Ni7 O12 Sc1 in Im-3 by N12 → total magnetic moment per atom 0.00 μ_B/atom
Fe8 Mn1 Ni1 Pd2 in Pmm2, +2.4% uniaxial strain along [001] by BEEF-vdW (remark: doubtful) → total magnetic moment per atom 1.42 μ_B/atom
Co1 Ni1 Pd4 Sn2 in Amm2 by DFT-r2SCAN → total magnetic moment per atom 0.23 μ_B/atom
VPtSe2Te2 in Cm, spins parallel by r2SCAN+D3(BJ) → total magnetic moment per atom 0.17 μ_B/atom
Cu4 Fe1 Hf1 in F-43m by mBEEF → total magnetic moment per atom 0.43 μ_B/atom
Mn7Pd9 in I4/mmm, +1.2% biaxial strain in the (110) plane by DFT-PBEsol (remark: not the ground state) → total magnetic moment per atom 1.93 μ_B/atom
In1 Mn1 Pd2 in Fm-3m, +1% biaxial strain in the (001) plane by PBEsol+SOC → total magnetic moment per atom 1.05 μ_B/atom
Ga2 Gd9 Zn1 in Cmmm by DFT-PBEsol → total magnetic moment per atom 5.60 μ_B/atom
H1 I2 Nd1 in R3m by rVV10 (remark: not the ground state) → total magnetic moment per atom 0.75 μ_B/atom
Fe1 Ir3 Ta4 in I4/mmm, on the lattice of Hf4FeIr3 by DFT-PBEsol → total magnetic moment per atom 0.25 μ_B/atom
S8 Sn1 V1 W2 in Imm2, -2.25% biaxial strain in the (010) plane by r2SCAN+rVV10 → total magnetic moment per atom 0.11 μ_B/atom
Al2 Fe1 Rh3 in P4/mmm, -0.8% biaxial strain in the (001) plane by DFT-PBEsol → total magnetic moment per atom 0.67 μ_B/atom